Simulation summary

gas-phase reaction Al(CH3CH(CH2)CH3)2(CH3O) → Al(CH3CH(CH2)CH3)(CH3CHCH2)(CH3O) + CH3
functional: a collision-limit estimate on PBE0-D3(BJ) with Lindemann falloff
remark: not checked against measurements
upper bound on the rate constant as log10(k/s⁻¹), 300 °C, 100 Pa N2: -9.5

gas-phase reaction Co(EtCp)2 → Co + [CH3][CH2][C]1[CH][CH][CH][CH]1[CH]1[CH][CH][CH][C]1[CH2][CH3]
functional: transition-state theory on ωB97M(2)//PBE0-D3(BJ) with Lindemann falloff
remark: the same calculation in ωB97M-V missed its lab check on main-group rates; the saddle lies below the separated products; far from the other functionals; a ground state's spin is unsure; a bond opens before this saddle, over an unknown barrier; the products need a change of spin
upper bound on the rate constant as log10(k/s⁻¹), 300 °C, 100 Pa N2: -32.3

gas-phase reaction CH2CCHCCH → CHCCHCCH + H
functional: a collision-limit estimate on ωB97M(2)//PBE0-D3(BJ) with Lindemann falloff
remark: not checked against measurements
upper bound on the rate constant as log10(k/s⁻¹), 300 °C, 100 Pa N2: -15.8

the gas-phase reaction Mo(CH2CHCH2)4 → Mo(CH2CHCH2)3 + CH2CHCH2
functional: a collision-limit estimate on ωB97M(2)//PBE0-D3(BJ) with Lindemann falloff
remark: not checked against measurements; far from the other functionals
upper bound on the rate constant as log10(k/s⁻¹), 300 °C, 100 Pa N2: 0.2

gas-phase reaction HCN → CN + H
functional: a collision-limit estimate on ωB97M-V//PBE0-D3(BJ) with Lindemann falloff
remark: not checked against measurements; unsure, as CCSD(T) disagrees
upper bound on the rate constant as log10(k/s⁻¹), 300 °C, 100 Pa N2: -39.7

gas-phase reaction cyclo[C(CH3)(SiI3)CHCHCHCH] → cyclo[C(CH3)(SiI2)CHCHCHCH] + I
functional: a collision-limit estimate on ωB97M-V//PBE0-D3(BJ) with Lindemann falloff
remark: not checked against measurements
upper bound on the rate constant as log10(k/s⁻¹), 300 °C, 100 Pa N2: -8.7

gas-phase reaction Al(CH3CH(CH2)CH3)2(N(CH3)2) → Al(CH3CH(CH2)CH3)(CH3CHCH2)(N(CH3)2) + CH3
functional: a collision-limit estimate on r2SCAN-D4//PBE0-D3(BJ) with Lindemann falloff
remark: not checked against measurements
upper bound on the rate constant as log10(k/s⁻¹), 300 °C, 100 Pa N2: -7.5

gas-phase reaction NbCl5 → NbCl4 + Cl
functional: a collision-limit estimate on ωB97M(2)//PBE0-D3(BJ) with Lindemann falloff
remark: not checked against measurements
upper bound on the rate constant as log10(k/s⁻¹), 300 °C, 100 Pa N2: -8.3